When L12 Pd3Au (space group Pm-3m) is calculated with r2SCAN, for its lowest face, the specific surface energy is 1.39 J/m² and the WF is 5.29 eV.